Calculated properties

At the r²SCAN level, As substituting for S (site 2 of 4) in W3MoS4Te4 (space group Pm) (1 in 8) (remark: doubtful: it includes the strain energy of another functional's geometry) shows a substitution energy of 1.5 eV.